With r2SCAN+D3(BJ)-ATM, we obtain for the (001) facet of TiMoSi (Pnma, orthorhombic) (8.0 Å thick film) (remark: doubtful: it includes the strain energy of another functional's geometry) a specific surface energy of 2.78 J m⁻².